Computed values

| Crystal | Symmetry | Functional | Remark | Cross-section at the first peak of the O K edge by the Bethe-Salpeter equation [Mb] |
|---|---|---|---|---|
| tetragonal BaAg2(O2)Br2 | I4/mmm | the Bethe-Salpeter equation for an X-ray absorption spectrum (on r2SCAN's bands) | - | 4.46 |
| triclinic B2NOF7 | P1 | the Bethe-Salpeter equation for an X-ray absorption spectrum (on r2SCAN's bands) | - | 10.12 |
| monoclinic (NO2)B2F7 | C2 | the Bethe-Salpeter equation for an X-ray absorption spectrum (on r2SCAN's bands) | - | 7.75 |
| monoclinic Rb4Hf2(O2)F10 | C2/m | the Bethe-Salpeter equation for an X-ray absorption spectrum (on r2SCAN's bands) | - | 6.01 |
| WOF6 | Cm | the Bethe-Salpeter equation for an X-ray absorption spectrum (on r2SCAN's bands) | - | 4.05 |
| rhombohedral (NO)(AsF6) | R3 | the Bethe-Salpeter equation for an X-ray absorption spectrum (on r2SCAN's bands) | - | 10.23 |
| orthorhombic SnO | Cmce | the Bethe-Salpeter equation for an X-ray absorption spectrum (on r2SCAN's bands) | - | 1.90 |
| orthorhombic ScRuNOF6 | Ima2 | the Bethe-Salpeter equation for an X-ray absorption spectrum (on r2SCAN's bands) | - | 6.82 |
| triclinic CsNaY3(O2)F9 | P1 | the Bethe-Salpeter equation for an X-ray absorption spectrum (on r2SCAN's bands) | at one of O's 2 sites | 5.97 |
| (S12)(CO2) | C2/m | the Bethe-Salpeter equation for an X-ray absorption spectrum (on r2SCAN's bands) | - | 6.32 |
| monoclinic (OF2)(CF4) | Cm | the Bethe-Salpeter equation for an X-ray absorption spectrum (on r2SCAN's bands) | - | 10.4 |
| AlNOF4 | Cmcm | the Bethe-Salpeter equation for an X-ray absorption spectrum (on r2SCAN's bands) | - | 8.35 |